First-principles data

The Ta_Ga defect in cubic ordered Ga₀.₇₅Al₀.₂₅P (No. 215) (ordered phase of the alloy) was studied in DD-RSH-CAM, where its d_min(Ta–P), q = +2 equals 2.39 Å, its displacement of Ta from the lattice site in charge state +2 equals 0.02 Å, its d_min(Ta–P), q = +1 equals 2.41 Å, its displacement of Ta from the lattice site in charge state +1 equals 0.01 Å, its d_min(Ta–P), q = 0 equals 2.42 Å and its displacement of Ta from the lattice site in charge state 0 equals 0.01 Å.